Simulation summary

* hydroxylated α-Al₂O₃(0001) surface with 15.3 bridging OH groups per nm², C atom (in a molecule with no bond to the surface; bonded to 2 O and C) of intact adsorbed EtCOOH, adsorption density 0.73 nm⁻²: r²SCAN+rVV10 d_min(C–O) 1.23 Å, maximum C–O bond length 1.31 Å, C-C bond distance 1.51 Å, height above the topmost non-hydrogen atom of the adsorbate-free surface 3.1 Å